Simulation summary

## H-covered Si(001)-2×1, reaction H* + H* → H2(g) (recombinative desorption) with one atom from each of two neighbouring top atoms that aren't dimerised (GeH-H and GeH-H), 2.36 nm² cell
transition-state theory on HSE06-D3(BJ)//r²SCAN+rVV10 results
remark: r2SCAN+rVV10 missed its lab check on barriers; a lower path may exist
log10(k/s⁻¹) at 400 °C: -0.5
log10(k/s⁻¹) at 600 °C: 3.2
log10(k/s⁻¹) at 800 °C: 5.5
log10(k/s⁻¹) at 1000 °C: 7.2

## α-cristobalite SiO2(101) surface with 4.9 single silanols/nm², etch step (*O)3Si(SH) + HF(g) + H2O(g) → (*O)3SiF + H2O(g) + H2S(g) (HF replacing SH, with H2O as the proton's relay), periodic slab with a lateral area of 1.63 nm²
transition-state theory on rev-vdW-DF2//r²SCAN+rVV10 results
remark: r2SCAN+rVV10 missed its lab check on barriers
log10 of the rate constant in s⁻¹ for passage from the adsorbed state through the TS at 25 °C: -6.5
log10 of the rate constant in s⁻¹ for passage from the adsorbed state through the TS at 250 °C: 1.0
log10 of the rate constant in s⁻¹ for passage from the adsorbed state through the TS at 600 °C: 5.0

## otherwise hydrogen-terminated Si(001) 2x1 surface, reaction SiH2Cl* → SiH* + HCl(g) (elimination from an adsorbed fragment; the group's Cl leaves with one of its own H atoms) at the two atoms of one dimer (Ge-SiH2Cl and Ge-H), 2.36 nm² slab cell
transition-state theory on RPBE//r²SCAN+rVV10 results
remark: not checked against measurements
log10(k/s⁻¹) from the start of the reaction path at 400 °C: -5.6
log10(k/s⁻¹) from the start of the reaction path at 600 °C: -1.1
log10(k/s⁻¹) from the start of the reaction path at 800 °C: 1.7
log10(k/s⁻¹) from the start of the reaction path at 1000 °C: 3.6